Calculated properties

UAl (Pmma)
functional: r2SCAN
electrons per atom (filled shells, U 6d): 2.8
band centre from the Fermi level (filled shells, U 6d): -3.02 eV
electrons per atom (filled shells, U 5f): 3.2
band centre from the Fermi level (filled shells, U 5f): -1.11 eV
electrons per atom (filled shells, Al 3p): 1.8
band centre from the Fermi level (filled shells, Al 3p): -3.06 eV

rhombohedral rubidium lithium thallium bromide RbLi2TlBr6 (R3, #146)
functional: r²SCAN+rVV10
electrons per atom (filled shells, Rb 4p): 6.0
band centre from the valence band top (filled shells, Rb 4p): -8.94 eV
electrons per atom (filled shells, Tl 6s): 1.2
band centre from the valence band top (filled shells, Tl 6s): -5.31 eV
electrons per atom (filled shells, Tl 6p): 1.4
electrons per atom (filled shells, Br 4p): 5.5

HfV<sub>2</sub>F<sub>8</sub> (C2/m)
functional: r²SCAN+U
electrons per atom (filled shells, Hf 5d): 1.4
band centre from the valence band top (filled shells, Hf 5d): -7.56 eV
electrons per atom (filled shells, V 3d): 3.4
band centre from the valence band top (filled shells, V 3d): -0.80 eV
electrons per atom (filled shells, F 2p): 5.6
band centre from the valence band top (filled shells, F 2p): -6.40 eV

Ti3PoCl7 (P3m1)
functional: r²SCAN+U+rVV10
electrons per atom (filled shells, Ti 3d): 2.5
band centre from the valence band top (filled shells, Ti 3d): -2.41 eV
electrons per atom (filled shells, Po 6p): 4.3
band centre from the valence band top (filled shells, Po 6p): -1.21 eV
electrons per atom (filled shells, Cl 3p): 5.4
band centre from the valence band top (filled shells, Cl 3p): -3.91 eV

Na<sub>2</sub>CdOTe (P4/mmm)
functional: r2SCAN
electrons per atom (filled shells, Te 5p): 5.2
band centre from the valence band top (filled shells, Te 5p): -1.25 eV

CsLi3I4 (Pm)
functional: r²SCAN+rVV10
electrons per atom (filled shells, Cs 5p): 6.0
band centre from the valence band top (filled shells, Cs 5p): -7.33 eV
electrons per atom (filled shells, I 5p): 5.7
band centre from the valence band top (filled shells, I 5p): -1.12 eV

LaMoO<sub>5</sub> (P2<sub>1</sub>/c)
functional: r2SCAN
electrons per atom (filled shells, O 2p): 4.6
band centre from the valence band top (filled shells, O 2p): -3.36 eV

YAu2Al4Si (P4/nmm)
functional: r2SCAN
electrons per atom (filled shells, Y 4d): 2.1
band centre from the Fermi level (filled shells, Y 4d): -2.89 eV
electrons per atom (filled shells, Au 5d): 9.5
band centre from the Fermi level (filled shells, Au 5d): -6.53 eV
electrons per atom (filled shells, Al 3p): 2.2
band centre from the Fermi level (filled shells, Al 3p): -4.28 eV